Co substituting for Mo at the (112)[1-10] symmetric tilt grain boundary in C11b MoSi2, substituting on the most open Mo site, one solute atom per 0.82 nm² | r2SCAN (remark: not checked against measurements) | segregation energy from a substitutional site in bulk MoSi2 (negative if bound): 0.27 eV